First-principles data

With N12, we obtain for LaScPd5PtSi in Cm (remark: doubtful: it includes the strain energy of another functional's geometry) a La2Pd5PtSi–Sc2Pd5PtSi mixing energy (Cm endmembers as reference) of 17.57 meV atom⁻¹.